Q: What does SevenNet-l3i5 (machine-learned potential) give for the (100) surface plane of AsCsK2O4 in I-42m (12.7 Å film)?
A: The surface formation energy is 0.28 J m-2.

Q: What does DFT (PBEsol) give for N substituting for O (site 1 of 2) in Ti2O3 in Immm (1 in 27)?
A: The density of electronic states g(E) within roughly 0.4 eV on either side of the Fermi level is 0.455 states/eV per atom.

Task: estimate the r2SCAN+D3(BJ) result for AgBr2Cl6Cu3 in Cm.
Answer: E_f -0.66 eV per atom

Task: estimate the SG4 result for Sb_Sn (site 1 of 3) in La2Pd3Sn4Zn in C222 (1 in 12).
Answer: density of electronic states g(E) within roughly 0.4 eV on either side of the Fermi level 0.445 states/eV per atom

Q: What does r2SCAN+rVV10 give for Mg_Ti in CoIrSiTi in F-43m (12.5% Mg) (remark: not the ground state)?
A: The net μ_spin per cell is 14 μ_B and the largest atomic spin magnetic moment is 1.547 μ_B.

Task: estimate the r2SCAN meta-GGA result for V_O[0] (4-fold site) in Ga2O3 in P6_3/mmc (40-atom cell, O-rich).
Answer: formation energy 4.81 eV

Task: estimate the r2SCAN meta-GGA result for Cd_Pb[0] in Cd3PbS4 in Pm (32-atom cell, from the pure elements).
Answer: formation energy -0.76 eV

Q: What does N12-SX give for In substituting for Si (site 4 of 7) in MoSi7C8 in P3m1 (14.3% In)?
A: The density of electronic states g(E) within roughly 0.4 eV on either side of the Fermi level is 0.116 states/eV per atom.

Task: estimate the EV93 result for the (100) surface plane of Hf2MoSi2Ta in Pmn2_1 (7.0 Å film).
Answer: density of electronic states g(E) within roughly 0.2 eV on either side of the Fermi level 0.648 states/eV per atom

Q: What does HSE06 hybrid DFT give for Co substituting for C in CN in Pnnm (1 in 16)?
A: The calculated widest band gap in the vicinity of the Fermi level is 2.146 eV, the calculated electronic gap between occupied and empty levels is 2.146 eV, the net μ_spin per cell is 1 μ_B and the largest atomic spin magnetic moment is 0.654 μ_B.

Q: What does DFT (PBEsol) give for the (110) surface plane of MoPd2 in Cmcm (8.3 Å film)?
A: The work function φ is 4.23 eV.

Task: estimate the optPBE-vdW result for V_Ta[0] in RuSiTa in Pnma (24-atom cell).
Answer: density of electronic states g(E) within roughly 0.4 eV on either side of the Fermi level 0.640 states/eV per atom

Task: estimate the PBEsol+DMFT result for Ti_Ta[0] (site 1 of 2) in C8NbTa3Ti4 in P-1 (32-atom cell).
Answer: largest long-lived d-shell local moment in the paramagnetic state 0.078 μ_B and highest instantaneous on-site magnetic moment of the d electrons 1.647 μ_B

Task: estimate the v2-sregTM result for a (110) surface slab of IrRhSnZn (about 9 Å thick, with Co for the outermost Ir).
Answer: magnetization M 0.14 μ_B/atom

Q: What does DFT (PBEsol) give for MoNb3W2 in P4mm?
A: The elastic constant C33 is 389.4 GPa, the elastic constant C44 is 73.75 GPa, the Voigt-Reuss-Hill Poisson ratio ν_VRH is 0.331, the longitudinal wave speed cL in a polycrystal is 5.387 km s⁻¹, the shear sound speed (polycrystalline) is 2.705 km s⁻¹ and the Debye temperature derived from elastic moduli is 355.4 K.

Q: What does BEEF-vdW give for the (010) surface plane of CaMg3Zn in P2_1/m (8.5 Å film)?
A: The work function φ is 3.51 eV.

Q: What does DFT (PBEsol) give for B substituting for N in delta-WN in P-6m2 (1 in 18)?
A: The density of electronic states g(E) within roughly 0.4 eV on either side of the Fermi level is 0.468 states/eV per atom.

Q: What does WC give for V_Zn[0] (site 1 of 5) in MgSSe5Zn5 in Cm (36-atom cell) (remark: doubtful: the moment doesn't fit the electron count, so bands are partly filled on this k-mesh)?
A: The net μ_spin per cell is 0.913 μ_B and the largest atomic spin magnetic moment is 0.177 μ_B.

Q: What does DFT (PBEsol) give for the (110) surface of ZnPo in F-43m (6.7 Å film)?
A: The conduction band minimum below the vacuum level is 3.71 eV.

Q: What does DD-r2SCANH give for Sc2Se3 in C2/c?
A: The calculated widest band gap in the vicinity of the Fermi level is 1.504 eV and the calculated electronic gap between occupied and empty levels is 1.504 eV.
In experiments on Sc2Se3 (Fddd), the band gap is 2.13 eV.

Task: estimate the PET-OMAD-S (machine-learned potential) result for AsGaIn2Sb2 in F222.
Answer: cell volume per atom 23.9 A^3/atom

Q: What does BEEF-vdW give for Sn substituting for As in Ca2ZnNAs in P4/mmm (1 in 6)?
A: The density of electronic states g(E) within roughly 0.4 eV on either side of the Fermi level is 0.132 states/eV per atom.

Q: What does PBEsol+D3(BJ) give for La2MgO6Si in I4/m?
A: The average electron effective mass is 0.57 m_0.

Task: estimate the r2SCAN meta-GGA result for Sr_Bi (site 2 of 2) in rhombohedral BaBiO3 in R-3 (1 in 8).
Answer: substitutional energy -3.27 eV

Q: What does SevenNet-0 (machine-learned potential) give for S_N (next to 3 Nb and 3 Ti) in N4Nb2TiZr in P3m1 (1 in 16)?
A: The substitutional energy is 1.06 eV.

Task: estimate the HISS result for ScZrRuIn in P4mm.
Answer: calculated E_gap 0.00 eV

Task: estimate the DFT (PBEsol) result for the (110) surface of RhCoNiAl3 in P4mm (4.1 Å film).
Answer: work function φ 4.85 eV

Q: What does DFT (PBEsol) give for Ag2Cr2S6Sb in C2/m (remark: without LO-TO splitting)?
A: The highest-frequency Γ mode without LO–TO splitting is 393 cm⁻¹.

Task: estimate the HISS result for a neutral Pt vacancy (next to 2 Hf and 10 Pt) in HfPt8 in I4/mmm (27-atom cell).
Answer: density of electronic states g(E) within roughly 0.4 eV on either side of the Fermi level 0.582 states/eV per atom

Q: What does SOGGA give for Ge_In in B2 InRh (1 in 16)?
A: The density of electronic states g(E) within roughly 0.4 eV on either side of the Fermi level is 0.552 states/eV per atom.

Q: What does r2SCAN+D3(BJ) give for S_Te (3-fold site) in In3Te4 in R-3m (1 in 16)?
A: The substitutional energy is -0.46 eV.

Task: estimate the HSE06 hybrid DFT result for V_F[0] in AuF6Rb in R-3 (24-atom cell, from the pure elements) (remark: doubtful: two programs disagree under PBEsol).
Answer: formation energy 1.52 eV